First-principles data

monoclinic HfO2 in P21/c, Nb on Hf's site next to interstitial H, charge -1, spin 1/2, about C1 symmetry, nucleus: Nb with 1 H at 1.76 Å and 7 O at 2.08 to 2.32 Å, part of the defect and with the most spin
functional: HSE06
net spin on the atom (in its Voronoi cell): 0.793 electrons
net s spin on the atom (in its PAW sphere): 0.005 electrons
net p spin on the atom (in its PAW sphere): 0.006 electrons
net d spin on the atom (in its PAW sphere): 0.781 electrons